First-principles data

Compound & Symmetry & Functional & Result \\
\hline
Cs2PdCl4F & I4/mmm & PBEsol & ρ 3.63 g cm⁻³ \\
Cl6 Na3 Tb1 & R$\bar{3}$ & r2SCAN & ρ 2.72 g cm⁻³ \\
Al2 Au2 Y1 & I4/mmm & r2SCAN & ρ 9.07 g cm⁻³; decomposition energy (negative if stable) 6 meV atom⁻¹; E$_{coh}$ 4.40 eV/atom; DOS(E$_F$) 0.43 per eV per atom \\
Ni3 P1 Si5 & P3m1 & r2SCAN & ρ 4.84 g cm⁻³; decomposition energy (negative if stable) 96 meV atom⁻¹; E$_{coh}$ 4.80 eV/atom; DOS(E$_F$) 0.31 per eV per atom \\